| Crystal | Symmetry | System | Functional | Remark | Result |
|---|---|---|---|---|---|
| Pd<sub>3</sub>Pb<sub>2</sub>As | Cmc2<sub>1</sub> | structure relaxed with r2SCAN, axes chosen so that a > b > c | PBEsol | - | ballistic conductance per unit area across the (001) plane 0.319 ×10¹⁵ S/m²; ballistic conductance per unit area across the (100) plane 0.277 ×10¹⁵ S/m²; ballistic conductance per unit area across the (010) plane 0.308 ×10¹⁵ S/m²; ballistic conductance per unit area across the (110) plane 0.315 ×10¹⁵ S/m²; ballistic conductance per unit area across the (101) plane 0.311 ×10¹⁵ S/m²; ballistic conductance per unit area across the (011) plane 0.323 ×10¹⁵ S/m² |
| aqueous conversion of [Cu(C2H3N3)(H2O)5]²⁺ (octahedral, doublet, ligand bound by 1 ring N, protonated at ring N) to [Cu(C2H3N3)(H2O)3]²⁺ (square planar, doublet, ligand bound by 1 ring N, protonated at ring N) | - | balanced by liquid water; ligand, in any protonation state: 1,2,4-triazole | LC-ωPBE-D3(BJ)/SMD//B3LYP-D4 with no outer waters | not checked against measurements | standard Gibbs free energy change at 25 °C 13.7 kJ mol⁻¹ |
| free pair of neutral neon and iodine atoms | - | pair energy minus the sum of the isolated-atom energies, lowest state found | scalar-relativistic LDA | not checked against measurements | two-body interaction energy at 0.5 Å separation 1023.6 eV; two-body interaction energy at 0.6 Å separation 589.7 eV; two-body interaction energy at 0.7 Å separation 364.1 eV; two-body interaction energy at 0.8 Å separation 229.9 eV; two-body interaction energy at 0.9 Å separation 143.1 eV; two-body interaction energy at 1 Å separation 88.92 eV |
| gas-phase fragmentation [WF<sub>4</sub>(OH)]⁺ → [WF<sub>4</sub>]⁺ + OH | - | - | ωB97M-V//ωB97X-D3(BJ) | not checked against measurements | dissociation energy at 0 K 4.36 eV |
| Si<sub>2</sub>Cl<sub>6</sub> on the bare (110) surface of rutile SnO<sub>2</sub> | - | molecular adsorption, coverage 0.78 nm⁻² | HSE06-D3//r2SCAN+rVV10 | not checked against measurements; depends on the slab's thickness; at best metastable, as a reacted form is lower in r2SCAN+rVV10 | E<sub>ad</sub> (negative values indicate attraction to the surface) -1.19 eV |
| Ru(chd) adsorbed on Ru(0001) precovered with 1.9 C6H6 per nm² | - | 1.59 nm² cell, chd: 1,3-cyclohexadiene | rev-vdW-DF2 | - | total net Bader charge summed over the adsorbate atoms -0.04 e; ΔWF on adsorption -0.10 eV; highest adsorbate normal-mode frequency (harmonic approximation) 3081 cm^-1 |
| 4H-SiC | P6<sub>3</sub>mc | Ta<sub>Si</sub>, 4H polytype, charge +1, on the Si site with 4 C at 1.88 to 1.89 Å, atom: C with 4 Si at 1.90 to 1.92 Å, 3.1 Å from the defect | HSE06 ΔSCF on r2SCAN geometries | such values missed their lab check | C 1s XPS chemical shift vs. the equivalent site in the defect-free crystal 0.60 eV; C 1s core-level binding energy shift relative to the average over C sites in the perfect crystal 0.62 eV |
| dissociative electron attachment to gas-phase SiBr producing Si⁻ and Br | - | - | CCSD(T)//ωB97X-D3(BJ) | not checked against measurements | E<sub>th</sub> (thermochemical, 0 K) 2.26 eV |
| Ta<sub>2</sub>Se<sub>8</sub>I | I422 | r2SCAN lattice parameters and atomic positions | r2SCAN | without dispersion, so weakly bound layers or chains may lie too far apart | ballistic conductance per unit area across the (001) plane 0.123 ×10¹⁵ S/m²; ballistic conductance per unit area across the (100) plane 0.0103 ×10¹⁵ S/m²; ballistic conductance per unit area across the (110) plane 0.0115 ×10¹⁵ S/m²; ballistic conductance per unit area across the (101) plane 0.0743 ×10¹⁵ S/m²; ballistic conductance per unit area across the (111) plane 0.0581 ×10¹⁵ S/m² |
| fluorinated wurtzite ZnO (10-10) surface with an F coverage of 11.9 nm⁻² | - | reaction Zn* + F* + HNMe2(g) → Zn(NMe2)* + HF(g) at a top Zn atom (originally bonded to 4 F and 1 O), 1.34 nm² slab cell | r2SCAN+rVV10 | not checked against measurements; the surface is metastable, as it has a lower form | ligand uptake energy (negative = exothermic) -0.06 eV |
| gas-phase reaction CH2CHNH2 → CH2CH + NH2 | - | - | RPBE//PBE0-D3(BJ) | not checked against measurements | enthalpy of reaction at 298 K 398.4 kJ mol⁻¹ |
| GaN:Mg,Si (12.5 and 12.5 cat%, respectively), layered hexagonal structure with the layers fixed flat | - | zero external stress, random alloy modelled by one Ga<sub>36</sub>Mg<sub>6</sub>Si<sub>6</sub>N<sub>48</sub> SQS | r2SCAN | the same calculation in HSE06 missed its lab check | calculated band-gap energy (counting any defect levels) 1.91 eV |
| Co(CH<sub>2</sub>CHCH<sub>2</sub>)(CO)<sub>3</sub> + Si<sub>2</sub>H<sub>6</sub> → CoH(CO)<sub>3</sub> + CH<sub>2</sub>CHCH<sub>2</sub>SiH<sub>2</sub>SiH<sub>3</sub> (gas-phase ligand exchange) | - | - | CCSD(T)//ωB97X-D3(BJ) | not checked against measurements; a large T1 diagnostic | ΔH<sub>rxn</sub> at 298 K 103.1 kJ mol⁻¹ |
| freestanding (110)-oriented film of TiO<sub>2</sub> in the α-PbO<sub>2</sub> structure (Pbcn, 2 cation layers thick) | - | bare slab, Miller indices for a 4.5 × 5.5 × 4.9 Å cell | one-shot HSE06 on r2SCAN+rVV10 orbitals and geometries | not checked against measurements; these methods wrongly put other TiO2 phases below rutile | E − E<sub>bulk</sub>(rutile, P42/mnm) 445.5 meV per cation; bulk energy difference ΔE (parent crystal minus P42/mnm rutile) -8.7 meV per cation |
| splitting of adsorbed cyclo[CH(SiI<sub>2</sub>)CHCHCHCH] into surface-bound Cp and SiI<sub>2</sub> fragments on the IrSi(011) slab terminated by silicon (cell edges b < a < c) | - | - | harmonic transition-state theory on RPBE//rev-vdW-DF2 | - | base-10 logarithm of the forward reaction rate constant in s⁻¹ at 200 °C 7.7; base-10 logarithm of the forward reaction rate constant in s⁻¹ at 300 °C 8.7; base-10 logarithm of the forward reaction rate constant in s⁻¹ at 400 °C 9.4; log10 of the reverse rate coefficient in s⁻¹ per surface site at 300 °C, for unit coverages of the reacting species 6.2 |
| clean distorted cubic TaN(100) surface with an adsorbed Rh_6 cluster | - | lowest-energy isomer identified, without surface reaction | r2SCAN+rVV10 | this method missed its lab check; a larger cell may hold a lower, longer shape; rests on an intact structure that is metastable against reacting with the surface; the program warned about an electronic state; the slab's magnetism may be an artefact; a soft, vacancy-free slab, unlike the real crystal | energy to remove one atom from the cluster as an isolated adatom 1.06 eV |
| bare tetragonal SrTiO3(001), SrO-ended | - | - | r2SCAN ΔSCF on r2SCAN+rVV10 geometries | its lab check passed, but had no case like this; the real surface's full reconstruction is left out | oxygen 1s ionisation energy (interior line, approx. 4 Å below the surface, relative to vacuum, calibrated against a single measured line) 531.44 eV |
| amorphous HfO<sub>2</sub> with 6.7 OH groups/nm² | - | surface O atom (bonded to H, and to C of the adsorbate; donating an H bond to O; 0.5 Å above the adsorbate-free surface's top heavy atom) beside reacted CO2 (turned into CHO3 (with OH from the slab, on Hf)), adsorbed at a surface density of 0.84 × 10¹⁴ per cm² | PBEsol ΔSCF on r2SCAN+rVV10 geometries | its lab check passed, but had no case like this; one small patch, and a learned potential made the glass; other products may be lower | oxygen 1s ionisation energy referred to the adsorbate-free surface's vacuum level after calibration against a single measured line 537.27 eV; O 1s BE shift from the substrate signal 2.76 eV |
| amorphous Al2O3 on amorphous InGaZnO4 | - | O atom (bonded to 3 Al at 1.77 to 2.00 Å; 2.2 Å from the defect's centre; 5.4 Å into the amorphous Al2O3 from the interface) at an O vacancy (charge +2; 5.1 Å into the amorphous Al2O3 from the interface) in a stack | PBEsol ΔSCF on HSE06 geometries | atoms' shifts narrowly missed their lab check; one small model of the interface; includes a wider rearrangement of the stack; the band offset between the layers probably has the wrong sign | O 1s core-level shift with respect to the mean binding energy in the interior of a-InGaZnO<sub>4</sub> without the defect 1.54 eV; initial-state contribution to the O 1s core-level shift relative to the mean line position inside defect-free amorphous InGaZnO<sub>4</sub> 0.28 eV; core-hole screening part of the oxygen 1s XPS peak shift from the mean position inside the defect-free amorphous InGaZnO<sub>4</sub> layer 1.26 eV |
| gaseous Mo(NtBu)H⁺ | - | triplet, cation of: (tert-butylimido)hydridomolybdenum | B2GP-PLYP-D3(BJ)//ωB97X-D3(BJ) | the singlet is spin-contaminated, so the true gap is probably about twice this; spin-contaminated | electronic energy difference (singlet minus triplet) 0.01 eV |
| free pair of neutral helium and calcium atoms | - | lowest state identified, negative values mean the calcium end is negative | scalar-relativistic r2SCAN | - | electric dipole moment at an internuclear distance of 0.05 Å 0.76 D; electric dipole moment at an internuclear distance of 0.07 Å 1.14 D; electric dipole moment at an internuclear distance of 0.1 Å 1.33 D; electric dipole moment at an internuclear distance of 0.125 Å 0.93 D; electric dipole moment at an internuclear distance of 0.15 Å 0.83 D; electric dipole moment at an internuclear distance of 0.2 Å 0.60 D |
| zinc blende AlN co-doped with 12.5% Ca and 12.5% Zr on the cation sites | - | zero external stress, random alloy modelled by one Al<sub>36</sub>Ca<sub>6</sub>Zr<sub>6</sub>N<sub>48</sub> SQS | LDA | not checked against measurements | E − E<sub>wz</sub> 75.1 meV per formula unit |
| gaseous GaF3(PMe3) | - | name: trifluoro(trimethylphosphine)gallium | PBE0-D3(BJ)//ωB97X-D3(BJ) | not checked against measurements | vertical IP 10.40 eV; adiabatic ionisation potential (AIP) for forming the cation as weakly bound fragments 9.08 eV; EA (adiabatic, anion made up of loosely associated fragments) 0.47 eV; anion VDE (anion is a weakly bound complex of fragments) 3.55 eV |
| yttrium aluminum garnet (Y<sub>3</sub>Al<sub>5</sub>O<sub>12</sub>) | - | Cl<sub>i</sub> | r2SCAN | this charge state isn't settled | shortest Cl–O bond length, q = +3 1.64 angstrom; shortest Cl–O bond length, q = +1 1.70 angstrom; shortest Cl–Al bond length, q = 0 2.17 angstrom |